Simulation summary

With r2SCAN+D4, we obtain for Ag3Cu2(110) (I4/mmm) (4.0 Å slab) a surface energy per unit area of 1.4 J/m^2.
Calculations on PbAl2ZrO6(11-20) (P-3m1) (6.9 Å slab) with PBEsol yield a surface energy per unit area of 0.5 J/m^2.